the gas-phase reaction MoO(NEtMe)4 → MoO(NEtMe)3 + NEtMe was studied in PBE0-D3(BJ), where its length of the Mo-N bond to the dissociating ligand before dissociation equals 2.019 angstrom, its overall Wiberg-Mayer bond order between the leaving ligand and the rest of the complex equals 0.80, its inverse compliance constant of the breaking bond equals 268 N/m, its net charge on the dissociating ligand in the undissociated reactant from Bader analysis equals -0.42 e and its electronic dissociation energy with fragments kept at their geometries in the reactant equals 267 kJ/mol. Within a mean-field microkinetic model on rev-vdW-DF2 (worse than guessing on published processes), thermal ALD of Ni2Si on Ni-terminated δ-Ni2Si(100) (axes b < a < c) from Ni(Me-amd)2, then SiH2Cl2 (doses: 10 Pa for 2 s then 100 Pa for 10 s, with 5 s purges, Me-amd: N,N'-dimethylacetamidinate) (remark: this model missed its lab check; growth from the precursor alone may be false; the precursor already loosens a ligand as it lands; the model has no sink for the precursor's carbon, so any that stays limits growth; some by-products' volatility is assumed; by-products leave only because the model's crowding weakens their binding; unlimited, CVD-like growth from an endless supply of gas, off the film's composition, with solid C favoured) is found to have a net Ni growth per cycle at 100 °C of 1300 atoms/nm², a net Si growth per cycle at 100 °C of 1300 atoms/nm², a net Ni growth per cycle at 200 °C of 160000 atoms/nm², a net Si growth per cycle at 200 °C of 160000 atoms/nm², a net Ni growth per cycle at 300 °C of 140000 atoms/nm² and a net Si growth per cycle at 300 °C of 150000 atoms/nm². P on the N site (P(N)) in β-Si3N4 in P63/m, No. 176 (on the 6h site with 3 Si neighbours at a mean 1.74 Å) was studied in DD-RSH-CAM (remark: this charge state isn't settled), where its shortest P–Si bond length, q = +1 equals 2.11 angstrom, its magnitude of the P displacement from its lattice site for defect charge +1 equals 0.21 angstrom, its shortest P–Si bond length, q = 0 equals 2.09 angstrom, its magnitude of the P displacement from its lattice site for defect charge 0 equals 0.74 angstrom, its shortest P–Si bond length, q = -2 equals 2.11 angstrom and its magnitude of the P displacement from its lattice site for defect charge -2 equals 0.74 angstrom. the reaction C2H6* → 2 CH3* on Si-terminated HfSi(210) (axes b < c < a) was studied in harmonic transition-state theory on r2SCAN+rVV10//rev-vdW-DF2 (remark: the same calculation in rev-vdW-DF2 missed its lab check on barriers), where its log₁₀ of the forward rate constant kf (s⁻¹) at 200 °C equals -15.5, its log₁₀ of the forward rate constant kf (s⁻¹) at 300 °C equals -10.7, its log₁₀ of the forward rate constant kf (s⁻¹) at 400 °C equals -7.3, its log10 of the reverse rate coefficient in s⁻¹ per surface site at 300 °C, for unit coverages of the reacting species equals -4.3 and its log10 of the fraction of gas-phase collisions with the surface that lead to reaction at 300 °C equals -21.6. the gas-phase reaction ZnH(NHtBu) → ZnH(NH2) + Me2C=CH2 was studied in CCSD(T)//PBE0-D3(BJ) (remark: not checked against measurements), where its single-step enthalpy barrier at 298 K equals 273.9 kJ/mol. Ru(acac)3 adsorbed on Ru(0001) precovered with 13.2 Al per nm² (1.59 nm² cell, acac: acetylacetonate) was studied in rev-vdW-DF2 (remark: this method missed its lab check on clean surfaces; the search may have missed a lower arrangement of the layer), where its adsorption energy (negative values indicate binding) equals -0.62 eV. Within r2SCAN+rVV10, the reaction GeH3* + H* → GeH2* + H2(g) (elimination from an adsorbed fragment; the group's H leaves with the other site's H) at neighbouring atoms of two dimers in one row (Si-GeH3 and Si-H) on otherwise H-covered Si(001)-2×1 (2.36 nm² cell) (remark: not checked against measurements) is found to have an E_rxn to fully separated products of 1.12 eV, a ΔE(ads. products), pre-desorption reaction energy of 1.07 eV and an E_des (product) of 0.05 eV. Within HSE06 on r2SCAN geometries, a Ga atom (neighbours O at 1.83, 1.86 and 1.91 Å; nearest metal Ga at 3.18 Å; 2.68 Å from the defect) with the most spin in its sphere at an O vacancy holding one H (charge 0; as H on metal; the missing O was bonded to 2 Ga and 1 Zn; nearest metals Zn at 1.7 Å, Ga at 1.7 Å, Ga at 2.7 Å, Ga at 3.6 Å and In at 3.8 Å) in low-density amorphous structure of InGaZnO4 at 4.75 grams per cubic centimetre (remark: a learned potential made the glass; it may ionize in a larger cell; this form is never the stable one in HSE06) is found to have an atomic s spin population ρs in the PAW sphere of 0.101 electrons, a p-projected spin density integrated over the atomic PAW sphere of 0.079 electrons and a net spin of d character in the atom's projector augmented-wave sphere of 0.010 electrons. Within HSE06 ΔSCF on r2SCAN+rVV10 geometries, an N atom (in C6H18N3Zr; bonded to 2 C and Zr) of the adsorbed product of the step O-H* + Zr(NMe2)4 → O-Zr(NMe2)3* + HNMe2 on hydroxylated monoclinic ZrO2(-111) surface (4.5 bridging OH/nm²) (coverage 0.75 per nm²) (remark: not checked against measurements; the product may have lower forms) is found to have a N 1s binding energy shift with respect to N bound to 2 C and one Zr in gas-phase TDMAZr of -0.58 eV. The N interstitial (N(i)) in fcc Ir (in the lowest form on its migration path) was studied in RPBE (remark: the same calculation in PBEsol missed its lab check), where its diagonal component of the isotropic elastic dipole tensor, P11 = P22 = P33 (positive for lattice expansion) equals 22.5 eV. Within DFT (r2SCAN), an In atom (bonded to 4 O; 3.01 Å from the defect) at an O vacancy holding one H (charge -1; as H on metal; the missing O was bonded to 3 In; nearest metals In at 1.5 Å, In at 2.2 Å, Ga at 2.5 Å, In at 2.7 Å and In at 3.5 Å) in amorphous In-Ga-Zn-O (In:Ga:Zn = 3:1:2) (remark: such values missed their lab check, which had only other elements; a learned potential made the glass; it may ionize in a larger cell; metals trap two of the electrons, and in HSE06 such forms are almost never as stable as charge +1; includes a lasting rearrangement of the glass) is found to have a ¹¹⁵In quadrupole coupling C_Q (eQV_zz/h) of 242 MHz and a ηQ of 0.16. Within hybrid DFT (HSE06), Si/Ce co-doped tetragonal ZrO2 (P42/nmc) with 6.25% Si and 6.25% Ce on the cation sites (stress-free, one quasi-random Zr28Si2Ce2O64 cell) (remark: the same calculation in r2SCAN+rVV10 missed its lab check; the tetragonal cell is distorted, and is tetragonal only on average; the cell is held, and may deform if free) is found to have an average low-frequency dielectric constant at constant strain of 36.5, a smallest principal component of the clamped static dielectric tensor of 20.0, an ε2^S (static, ε1^S ≤ ε2^S ≤ ε3^S, principal values) of 42.3 and a largest principal static εr at constant strain of 47.2. LiIrB in Fddd (r2SCAN structure, axes a < b < c) was studied in r2SCAN with spin–orbit coupling, where its areal ballistic conductance for transport normal to the (111) plane equals 0.128 ×10¹⁵ S/m². Within rev-vdW-DF2, surface decomposition of SiBr3Cl* to SiBr3* + Cl* on the Si termination of TiSi2(111) in the C54 phase is found to have a transition-state Cl–Si bond length for the bond being broken of 2.23 angstrom, a TS imaginary mode frequency with a frozen slab (absolute value) of 65 1/cm, a net adsorbate charge at the transition state from Bader analysis of -0.36 e and a zero-point energy correction to the forward activation energy of -0.03 eV. Within DFT-PBEsol, wurtzite Al0.83Sc0.17N with 16.7% Gd on the cation sublattice (stress-free, one quasi-random Al32Sc8Gd8N48 cell) is found to have a c-axis longitudinal speed of sound under open-circuit conditions of 7.45 km/s. Si nitride Si-N scission by H3PO4 (Si(NH2)2F-NHSiH3 cluster, aqueous phase) (1 further explicit water, etchant at 1 mol/L, associative path) was studied in ωB97M-V/C-PCM//B3LYP-D4 (remark: this method missed its lab check; the change with temperature is unreliable; probably overstates the barrier, as another protonated group would leave first; ωB97M-V's Si-N barriers are far below those from measured etch rates), where its decadic logarithm of the Eyring–Polanyi rate per bond in s⁻¹ at 80 °C with etchant at 1 mol dm⁻³ equals 8.0 and its decadic logarithm of the Eyring–Polanyi rate per bond in s⁻¹ at 160 °C with etchant at 1 mol dm⁻³ equals 7.5.